With r2SCAN+rVV10, we obtain for a shorted capacitor of polar (Pca21) ZrO2 (001) between Ti-ended TiN(111) electrodes (8 cation planes thick, rock-salt TiN strained to fit the film, abrupt single-domain model, polarization counted from cubic fluorite, with 1/2 N added for each outermost cation at its top interface, polarized away from the top interface) (remark: not checked against measurements; a band edge is near the Fermi level in r2SCAN+rVV10, so carriers may spill into the film; electrons in the film probably pin an interface's barrier; a band edge is near the Fermi level in r2SCAN+rVV10, so carriers may spill into the film in the reference capacitor; electrons in the film probably pin an interface's barrier in the reference capacitor) a shift of the top interface's electron barrier from the stoichiometric interface's of 0.09 eV.

Calculations on the reaction SiH4(g) → SiH3* + H* (dissociative adsorption) at the two atoms of one dimer (bare As and bare As) on clean AlAs(001)-c(4×4)β (the dimer is the middle one of its block, 1.28 nm² cell) with RPBE//r2SCAN+rVV10 (remark: r2SCAN+rVV10 missed its lab check on barriers; other bonds change too) yield a reverse barrier of 0.57 eV.

Calculations on wurtzite Zn0.67Mg0.33O with Ga on 4.17% of the cation sites and compensating vacancies on 2.08% of the cation sites (stress-free, one quasi-random Zn29Mg16Ga2O48 cell, single domain) with r2SCAN+rVV10 (remark: not checked against measurements) yield a piezoelectric constant e33 of 1.52 C/m², a piezoelectric constant e31 of -0.67 C/m², a piezoelectric constant e15 of -0.46 C/m² and a piezoelectric constant e31,f of a clamped film of -1.54 C/m².

With LAK on r2SCAN geometries, we obtain for an O atom (bonded to 4 Ga at 1.95 to 2.10 Å) in am-Ga2O3 (melt-quench model no. 7, without defects) (remark: such values missed their lab check; a learned potential made the glass) a quadrupole coupling C_Q of ¹⁷O of 1.51 MHz.

Calculations on Sn at the Σ5 (310)[001] symmetric tilt grain boundary in bcc W (1.26 solute atoms per nm²) with RPBE (remark: the same calculation in r2SCAN missed its lab check) yield a segregation energy from its most stable site in bulk W (negative if bound) (most stable site) of -1.02 eV.

With HSE06, we obtain for a pair made of a vacant Ga site and a Si dopant on a Ga site in zinc blende gallium phosphide (charge 0, spin 1, about Cs symmetry, nucleus: P with 3 Ga at 2.33 to 2.35 Å, 3.59 Å from the atom with the most spin) (remark: the isotropic part lacks core polarization) a principal ³¹P hyperfine value (smallest in size) of 153 MHz, a principal ³¹P hyperfine value (middle in size) of 155 MHz and a principal ³¹P hyperfine value (largest in size) of 225 MHz.

Calculations on a pair made of the H interstitial and a vacant Te site in zinc blende cadmium telluride (space group F-43m) (charge -1, atom: Cd with 1 Cd at 2.77 Å and 3 Te at 2.94 to 3.25 Å, 2.2 Å from the defect) with r2SCAN (remark: the vacancy's electrons may be shared out unevenly) yield a Bader charge of Cd (ground state) of 0.37 e and a change in the Bader charge of Cd (from the perfect crystal) of -0.23 e.

Calculations on Mg on Si's site next to P on Si's site in 4H-SiC (space group P63mc) (4H polytype, charge +1, spin 1, on the quasi-cubic site of Si and the quasi-cubic site of Si, about C1 symmetry, nucleus: Mg with 4 C at 2.08 to 2.15 Å, part of the defect, 2.15 Å from the atom with the most spin) with PBEsol on HSE06 geometries yield a quadrupole coupling eQVzz/h of ²⁵Mg of -9.75 MHz and a net spin on the atom (in its Voronoi cell) of 0.084 electrons.